Computed values

Crystal  Space group  Case  Functional  Remark  Result
cobalt (Co)  Fm-3m  free-standing (110) nanofilm (thickness 1.84 nm), number of atomic layers N = 15  PBEsol  -  relaxed interlayer spacing d_1,2 (layers numbered from the top) 1.063 Å; relaxed interlayer spacing d_2,3 (layers numbered from the top) 1.270 Å; relaxed interlayer spacing d_3,4 (layers numbered from the top) 1.219 Å
polar orthorhombic (Pca21) HfO2 with Y on 12.5% of the cation sites and compensating vacancies on 3.12% of the O sites  -  (001) film at -2% biaxial strain, one quasi-random Hf28Y4O62 cell, single domain, axis 1 the long one and 3 along the polarization as counted from fluorite  PBEsol  not checked against measurements  piezoelectric tensor component e33 -0.30 C m⁻²; piezoelectric tensor component e31 0.26 C m⁻²; piezoelectric tensor component e32 -1.20 C m⁻²; piezoelectric tensor component e15 0.37 C m⁻²; piezoelectric tensor component e24 0.87 C m⁻²
surface reaction ZrCpCl3* + Al(CH3)2Cl* → ZrCpCl2* + Al(CH3)2Cl2* on the Al-terminated (110) surface of D0_23 ZrAl3  -  -  rev-vdW-DF2  this method puts whole depositions too far uphill  reaction energy with each species adsorbed separately -0.11 eV
substitutional lutetium at the Hf site in the 180° polarization domain wall lying on (010) in Pca2_1 Hf0.5Zr0.5O2  -  Pbca-type DW (tetragonal-mode reversal, no polar-layer shift), alternating (001) cation planes, charge state -1, defect site (0, 0, 0) of the nonpolar parent, 53 Å² of DW per defect, DW migration with O crossing the cation plane  PBEsol on r2SCAN+rVV10 geometries  not checked against measurements  domain-wall propagation barrier in the absence of the defect, at equal wall area 0.729 eV
OH2 on Se's site in free-standing monolayer 2H-WSe2  -  -  rev-vdW-DF2  -  equilibrium charge state at midgap 0.00 e
Ge(100)-2×1 surface saturated with H–Ge–Ge–OH dimers, all oriented the same way within a row  -  adsorbed product of the step O-H* + TiCl4 → O-TiCl3* + HCl, at a coverage of 0.78/nm²  r2SCAN on r2SCAN+rVV10 geometries  the product may have lower forms  vacuum level with the adsorbate relative to that of the adsorbate-free surface 0.53 eV
the reactant complex of the gas-phase abstraction Ta((CH3)3CN)(N(CH3)2)3 + CH3 → Ta((CH3)3CN)(CH3NCH2)(N(CH3)2)2 + CH4  -  doublet  ωB97X-D3(BJ)  -  S − ΣS(free reactants) at 298 K, 1 bar -90.5 J/(mol K); net Hirshfeld charge on the first reactant moiety -0.01 e; total spin population on the atoms of the first reactant 0.04
indium zinc oxide (amorphous, 1 In per 3 Zn)  -  Zn atom (bonded to 4 O; 3.95 Å from the defect) at an O vacancy holding one H (charge +1; as H on metal; the missing O was bonded to 3 In and 1 Zn; nearest metals In at 2.0 Å, In at 2.3 Å, Zn at 2.6 Å, In at 2.7 Å and In at 3.6 Å)  r2SCAN  such values missed their lab check; a learned potential made the glass  ⁶⁷Zn NMR quadrupolar coupling parameter C_Q 26.3 MHz; EFG tensor asymmetry 0.47